reaction Ir(EtCp)(cod)* → Ir(EtCp)* + cod* on Ir(211) precovered with 7.7 CO per nm², 1.82 nm² cell, cod: 1,5-cyclooctadiene by harmonic transition-state theory on r2SCAN+rVV10//rev-vdW-DF2 (remark: the same calculation in rev-vdW-DF2 missed its lab check on clean surfaces' barriers; the path may rise further; only an estimate, as no saddle converged; may be too fast, as any rise to the separated fragments isn't counted) => log10 of the forward rate constant in s⁻¹ (200 °C) -24.6, log10 of the forward rate constant in s⁻¹ (300 °C) -17.9, log10 of the forward rate constant in s⁻¹ (400 °C) -13.2, log10 of the reaction probability per collision from the gas (300 °C, if the layer doesn't block it) -16.9
the reaction RuCl4* → RuCl3* + Cl* on Ru(0001) precovered with 11.8 H per nm², 1.02 nm² cell by harmonic transition-state theory on rev-vdW-DF2 (remark: this method missed its lab check on clean surfaces' barriers; may be too fast, as any rise to the separated fragments isn't counted) => log10 of the forward rate constant in s⁻¹ (200 °C) 10.0, log10 of the forward rate constant in s⁻¹ (300 °C) 10.5, log10 of the forward rate constant in s⁻¹ (400 °C) 10.9, log10 of the reaction probability per collision from the gas (300 °C, if the layer doesn't block it) 0.0
step in which adsorbed Rh(CH<sub>2</sub>CHCH<sub>2</sub>)(CO)<sub>2</sub> and adsorbed O react to give adsorbed Rh(CH<sub>2</sub>CHCH)(CO)<sub>2</sub> and adsorbed OH on Rh(100) by harmonic transition-state theory on r2SCAN+rVV10//rev-vdW-DF2 (remark: the same calculation in rev-vdW-DF2 missed its lab check on barriers) => log10 of the forward rate constant in s⁻¹ (200 °C, per site at unit coverages) 4.0, log10 of the forward rate constant in s⁻¹ (300 °C, per site at unit coverages) 5.5, log10 of the forward rate constant in s⁻¹ (400 °C, per site at unit coverages) 6.5, log10 of the backward rate constant in s⁻¹ (300 °C, per site at unit coverages) 3.3
the reaction MoOCl4* → MoOCl3* + Cl* on Mo(321) precovered with 7.2 CO per nm², 1.11 nm² cell by harmonic transition-state theory on r2SCAN+rVV10//rev-vdW-DF2 (remark: the same calculation in rev-vdW-DF2 missed its lab check on clean surfaces' barriers; the layer rearranges into a higher form than its reference, and a lower one may exist; it may split as it lands; may be too fast, as any rise to the separated fragments isn't counted) => log10 of the forward rate constant in s⁻¹ (200 °C) 8.9, log10 of the forward rate constant in s⁻¹ (300 °C) 9.6, log10 of the forward rate constant in s⁻¹ (400 °C) 10.1
reaction Me-amd* → CH3NC(CH3)NCH2* + H* on Al-terminated Ni2Al3(10-11), Me-amd: N,N'-dimethylacetamidinate by harmonic transition-state theory on rev-vdW-DF2 (remark: this method missed its lab check on barriers) => log10 of the forward rate constant in s⁻¹ (200 °C) 0.8, log10 of the forward rate constant in s⁻¹ (300 °C) 2.6, log10 of the forward rate constant in s⁻¹ (400 °C) 3.9, log10 of the backward rate constant in s⁻¹ (300 °C, per site at unit coverages) 0.1
the reaction AlH(Cp)* → AlH* + (Cp)* on Al-terminated NiAl(100) by harmonic transition-state theory on r2SCAN+rVV10//rev-vdW-DF2 (remark: the same calculation in rev-vdW-DF2 missed its lab check on barriers; an adsorbate's ring lies on the surface, and has nearly left its metal; the barrier may be far too high, as the path may not begin at the reactant's lowest pose; no saddle, as the path falls straight to the products) => log10 of the forward rate constant in s⁻¹ (200 °C) 7.9, log10 of the forward rate constant in s⁻¹ (300 °C) 9.0, log10 of the forward rate constant in s⁻¹ (400 °C) 9.8
reaction Ru(tmm)(CO)3* → Ru(CO)3* + tmm* on Al-terminated RuAl(100) precovered with 3.1 CH3CH(CH2)CH3 per nm², 1.61 nm² cell, tmm: trimethylenemethane by harmonic transition-state theory on rev-vdW-DF2 (remark: this method missed its lab check on clean surfaces' barriers; only an estimate, as no saddle converged; may be too fast, as any rise to the separated fragments isn't counted) => log10 of the forward rate constant in s⁻¹ (200 °C) -17.2, log10 of the forward rate constant in s⁻¹ (300 °C) -12.0, log10 of the forward rate constant in s⁻¹ (400 °C) -8.3, log10 of the reaction probability per collision from the gas (300 °C, if the layer doesn't block it) -21.8
COH(ads) → CO(ads) + H(ads) on Al/Cu-terminated θ-CuAl<sub>2</sub>(101) by harmonic transition-state theory on r2SCAN+rVV10//rev-vdW-DF2 (remark: the same calculation in rev-vdW-DF2 missed its lab check on barriers) => log10 of the forward rate constant in s⁻¹ (200 °C) 8.0, log10 of the forward rate constant in s⁻¹ (300 °C) 8.9, log10 of the forward rate constant in s⁻¹ (400 °C) 9.5, log10 of the backward rate constant in s⁻¹ (300 °C, per site at unit coverages) 0.0